compound & symmetry & system & functional & remark & result & lab value \\
\hline
monoclinic Ni$_3$In$_2$Bi$_2$ & C2/m, monoclinic & - & GGA-PBE & - & electronic DOS in a window of about ±0.2 eV centered on the Fermi energy 0.543 states/eV per atom & - \\
langasite-type Sr$_3$Al$_3$Si$_2$TaO$_{14}$ & - & neutral oxygen self-interstitial, 46-atom cell & GGA-PBEsol & - & largest displacement of a host atom 0.534 angstrom & - \\
(110) full-Heusler TiFe$_2$Sn surface & - & 4.2 Å film & GGA-PBE & doubtful & electronic DOS in a window of about ±0.2 eV centered on the Fermi energy 1.580 states/eV per atom & - \\
trigonal PdTeSe & P3m1, trigonal & sulfur-on-selenium substitution, 1 in 9 & PET-OMAD-S (machine-learned potential) & - & substitution energy E$_{sub}$ 0.16 eV & - \\
cubic Ag$_3$Pt & Pm$\bar{3}$m, cubic & - & PET-MAD-S 1.6 (machine-learned potential) & - & ΔH$_{mix}$ from the Fm$\bar{3}$m end members Pt and Ag -16.30 meV atom⁻¹ & - \\
hexagonal KMo$_2$AgC$_2$ & P$\bar{6}$m2, hexagonal & neutral carbon vacancy, 24-atom cell & GGA-PBE & - & average outward relaxation of the first-neighbor shell around the defect -0.059 angstrom; largest displacement of a host atom 0.077 angstrom & - \\
rock-salt columbium carbide & - & chlorine-on-carbon substitution, 6.25% Cl & r²SCAN & - & electronic DOS in a window of about ±0.4 eV centered on the Fermi energy 0.312 states/eV per atom & - \\
WMo3S6Se2 & P3m1 & - & PBE0@PBE & - & calculated largest eigenvalue gap in the neighborhood of the Fermi level 1.674 eV; calculated electronic gap between occupied and empty levels 1.674 eV & - \\
(001) tetragonal Li$_4$RhH$_4$ surface & I4/m, tetragonal & 6.0 Å film & r²SCAN & - & workfunction 3.10 eV & - \\
(001) tetragonal SnSiO$_4$ surface & P$\bar{4}$2$_1$m, tetragonal & 11.9 Å film & PBE+D3 & - & calculated band gap E$_g$ 0.00 eV & - \\
monoclinic B$_4$N$_3$P & Cm, monoclinic & - & GGA-PBEsol & - & m$_e$* 0.35 m0 & - \\
gamma-molybdenum monocarbide & - & - & PW91 & - & electronic DOS in a window of about ±0.4 eV centered on the Fermi energy 0.229 states/eV per atom & - \\
monoclinic Si$_3$Ge$_2$C$_7$ & Cm, monoclinic & - & GGA-PBEsol & - & calculated band gap E$_g$ 0.00 eV & - \\
monoclinic yttrium orthoniobate (YNbO$_4$) & P2/c, monoclinic & - & SevenNet-l3i5 (machine-learned potential) & - & compression modulus 140 GPa & - \\
orthorhombic ScNbH$_2$ & Pmmm, orthorhombic & neutral hydrogen self-interstitial, 32-atom cell & GGA-PBE & - & largest displacement of a host atom 0.078 angstrom & - \\
TiSn4S10 & - & Cl substituting for S (site 1 of 5) in a sheet, 10% Cl & r²SCAN & - & workfunction 5.44 eV & - \\
wurtzite MgSe & P63mc & (10-10) surface, 7.3 Å film & GGA-PBEsol & - & ionization potential 6.33 eV & - \\
(10$\bar{1}$0) hexagonal SnGe surface & P6$_3$mc, hexagonal & 3.7 Å film, hydrogen-capped & r²SCAN & - & distance between the slab's top and bottom atomic planes, not counting H 1.200 angstrom; d$_{min}$ (non-H atoms only) 2.618 angstrom & - \\
(001) orthorhombic WMo$_2$ surface & Fmmm, orthorhombic & 20.0 Å film & GGA-PBE & doubtful: it includes the strain energy of another functional's geometry & surface energy σ 2.98 J/m² & - \\
tetragonal Bi$_2$OS$_2$ & P4/nmm, tetragonal & two-dimensional (2D) nanosheet, 1 layer & PBE+D3 & - & ionization potential 5.18 eV & - \\
alpha-gadolinium metaborate & - & - & GGA-PBEsol & - & largest single-site spin moment (m$_{max}$) 6.796 Bohr magnetons & - \\
monoclinic Ba$_2$SrCdGe$_4$Si & Cm, monoclinic & - & GGA-PBEsol & - & ρ 5.653 g/cm3; average nearest-neighbor distance 2.810 angstrom; lattice parameter along the a axis 12.52 angstrom; b-axis length 4.344 angstrom; lattice parameter c 9.041 angstrom; lattice parameter β (conventional cell) 108.6 ° & - \\
orthorhombic TiNbGe$_4$ & F222, orthorhombic & - & GGA-PBE & - & compression modulus 126 GPa & - \\
monoclinic ZnSnAsP & Cc, monoclinic & - & GGA-PBEsol & - & compression modulus 67 GPa & - \\
monoclinic MgCd$_4$HgSeS$_5$ & Cm, monoclinic & - & PBE0@PBE & - & calculated band gap E$_g$ 2.62 eV & - \\
(11$\bar{2}$0) hexagonal RuPt surface & P$\bar{6}$m2, hexagonal & 6.8 Å film & r²SCAN & - & workfunction 5.02 eV & - \\
orthorhombic WMoSe$_4$ & Pmma, orthorhombic & two-dimensional (2D) nanosheet, 2 layers & PBE+D3(BJ) & - & m$_e$* 0.67 m0 & - \\
orthorhombic magnesium metavanadate (MgV$_2$O$_6$) & Amm2, orthorhombic & - & GGA-PBEsol & - & E$_f$ -2.47 eV per atom & MgV2O6 (C2/m): formation enthalpy -526.19 kcal/mol (298 K) \\
CaMg & - & slab cut parallel to the (11$\bar{2}$0) plane, about 7 Å thick ({110} on the underlying cubic axes) & GGA-PBE & - & electronic DOS in a window of about ±0.2 eV centered on the Fermi energy 0.984 states/eV per atom & - \\
MgZn3O4 & Cm & (010) surface, 8.2 Å film & GGA-PBE & - & average nearest-neighbor distance 1.944 angstrom; geometric slab thickness excluding atomic radii 6.626 angstrom; minimum nearest-neighbour distance 1.883 angstrom & - \\
(110) rutile rhodium(IV) oxide surface & - & 9.5 Å film & GGA-PBEsol & - & surface energy σ 1.41 J/m² & - \\
(001) monoclinic CsSbO$_2$ surface & C2/c, monoclinic & 9.4 Å film & LDA & doubtful: it includes the strain energy of another functional's geometry & surface energy σ 0.39 J/m² & - \\